Computed values

At the r2SCAN-L level, monoclinic HfPd2Se6 (C2/m, #12) (-2% biaxial strain in the (010) plane) shows a DOS near EF (about ±0.2 eV) of 0.138 states/eV per atom.

According to vdW-DF2, rhombohedral GeSbTe3 (R3m, #160) (+3% biaxial strain in the (0001) plane) has a DOS near EF (about ±0.2 eV) of 0.702 states/eV per atom.

According to DFT-HSE06, La4PSe3 (I4/mmm) (+2.25% biaxial strain in the (001) plane) has a DOS near EF (about ±0.2 eV) of 0.405 states/eV per atom.

According to DFT-r2SCAN, tetragonal TiNbO4 (I-4m2, #119) (on the lattice of HfNbO4) (remark: doubtful: the cells may be in different spin or electronic states, so their differences needn't come from the stated change) has a DOS near EF (about ±0.2 eV) of 0.375 states/eV per atom.

According to BLYP, Pt (Fm-3m) (-3.6% uniaxial strain along [001]) has a DOS near EF (about ±0.2 eV) of 2.008 states/eV per atom, an average Fermi velocity of 3.760 10⁵ m/s, an energy relative to the unstrained structure of 4.763 meV atom⁻¹ and a uniaxial tensile stress (negative in compression) of -2.481 GPa.

According to DFT-r2SCAN, hexagonal HfCuZn (P-62m, #189) has a DOS near EF (about ±0.2 eV) of 0.555 states/eV per atom.

At the rSCAN level, CsHg2P (I41/amd) shows a DOS near EF (about ±0.2 eV) of 0.585 states/eV per atom.

At the BEEF-vdW level, cubic Na2WBr6 (Fm-3m, #225) shows a DOS near EF (about ±0.2 eV) of 1.125 states/eV per atom.

According to DFT-HSE06, Ga2AlBP3Sb (P3m1) (+1.5% biaxial strain in the (0001) plane) has a DOS near EF (about ±0.2 eV) of 0.052 states/eV per atom.

According to r2SCAN+rVV10, tetragonal TaNb6 (I4/mmm, #139) (+1.6% biaxial strain in the (001) plane) has a DOS near EF (about ±0.2 eV) of 1.498 states/eV per atom.

At the vdW-DF-C09 level, Mg2Ga2Sn3 (P-1) (on the lattice of In2Ga2Sn3) shows a DOS near EF (about ±0.2 eV) of 0.420 states/eV per atom.

According to vdW-DF-cx, tetragonal Zr4MoN4 (I4/m, #87) has a DOS near EF (about ±0.2 eV) of 0.241 states/eV per atom.

At the DFT-PBEsol level, ZnInPO (Pmc21) (-2.25% uniaxial strain along [100], other dimensions held) shows a DOS near EF (about ±0.2 eV) of 0.089 states/eV per atom, an energy relative to the unstrained structure of 4.925 meV atom⁻¹ and a uniaxial tensile stress (negative in compression) of -3.834 GPa.

According to DFT-r2SCAN, TiMnPtTl (F-43m) (remark: doubtful) has a DOS near EF (about ±0.2 eV) of 1.092 states/eV per atom, an average Fermi velocity of 2.817 10⁵ m/s, a spin polarisation of the electronic states near the Fermi level of -59.06 % and a maximum atom-resolved spin moment of 3.712 Bohr magnetons.

At the HLE17 level, monoclinic Ca2Au2Ga3Al (Cm, #8) (at 8 GPa) shows a DOS near EF (about ±0.2 eV) of 0.307 states/eV per atom.

At the DFT-r2SCAN level, hexagonal TiMoN2 (P6_3/mmc, #194) shows a DOS near EF (about ±0.2 eV) of 0.424 states/eV per atom.

According to rSCAN, rhombohedral Al4BN4P (R3m, #160) has a DOS near EF (about ±0.2 eV) of 0.126 states/eV per atom.

At the r2SCAN+SOC level, tetragonal MgPt6Ga (P4/mmm, #123) shows a DOS near EF (about ±0.2 eV) of 0.675 states/eV per atom.

According to MVS, rhombohedral Mg2RhAl3 (R-3m, #166) (at 15 GPa) has a DOS near EF (about ±0.2 eV) of 0.272 states/eV per atom.

According to DFT-PBEsol, TiAl4 (I4/m) has a DOS near EF (about ±0.2 eV) of 0.654 states/eV per atom, an isotropic shear modulus μ (Hill approximation) of 45.22 GPa, a polycrystalline Young's modulus (Hill) of 117.8 GPa, an elastic modulus C11 of 133.7 GPa, an elastic modulus C12 of 94.45 GPa and an elastic modulus C13 of 69.25 GPa.

According to DFT-r2SCAN, Cr3Pt7 (C2/m) has a DOS near EF (about ±0.2 eV) of 1.002 states/eV per atom, a spin polarisation of the electronic states near the Fermi level of 61.14 % and a maximum atom-resolved spin moment of 3.270 Bohr magnetons. In the lab, Cr1.2Pt2.8 (alloy, Cu3Au type, Pm-3m) shows an ordered moment of 2.56 μB (for Cr, 300 K, assuming equal Cr moment on both sites, neutron diffraction plus magnetization).

At the PBEsol+SOC level, tetragonal BaNdMn2O5 (P4/mmm, #123) shows a DOS near EF (about ±0.2 eV) of 0.670 states/eV per atom, a maximum atom-resolved spin moment of 3.474 Bohr magnetons and a largest orbital moment magnitude on any atom of 1.599 Bohr magnetons.

According to MS-PBEl, CuCoGe (P-62m) has a DOS near EF (about ±0.2 eV) of 0.341 states/eV per atom.

According to DFT-r2SCAN, hexagonal ZrCu2Pb (P6_3/mmc, #194) (on the lattice of ZrCu2Sn) has a DOS near EF (about ±0.2 eV) of 0.216 states/eV per atom.

According to WC, hexagonal CaPdP (P6_3/mmc, #194) (on the lattice of SrPdP) has a DOS near EF (about ±0.2 eV) of 0.527 states/eV per atom.

At the HSEsol level, orthorhombic ZrTaV6 (Amm2, #38) shows a DOS near EF (about ±0.2 eV) of 0.833 states/eV per atom.

According to SCAN, orthorhombic HfNiGe2 (Pmn2_1, #31) has a DOS near EF (about ±0.2 eV) of 0.393 states/eV per atom.

At the SCAN level, orthorhombic IrGe (Pnma, #62) (+3.6% shear strain between [100] and [001]) shows a DOS near EF (about ±0.2 eV) of 0.510 states/eV per atom.

According to DFT-r2SCAN, orthorhombic InZrSc5Sn (Amm2, #38) has a DOS near EF (about ±0.2 eV) of 1.509 states/eV per atom.

At the DFT-PBEsol level, tetragonal IrCo8 (I4/mmm, #139) shows a DOS near EF (about ±0.2 eV) of 1.282 states/eV per atom, a spin polarisation of the electronic states near the Fermi level of -46.67 % and a maximum atom-resolved spin moment of 1.672 Bohr magnetons.

According to DFT-r2SCAN, V4Pd (Fmmm) has a DOS near EF (about ±0.2 eV) of 1.191 states/eV per atom.

According to DFT-r2SCAN, rhombohedral Ru2VCr2N5 (R3m, #160) (remark: doubtful) has a DOS near EF (about ±0.2 eV) of 0.568 states/eV per atom, a spin polarisation of the electronic states near the Fermi level of -20.58 % and a maximum atom-resolved spin moment of 2.714 Bohr magnetons.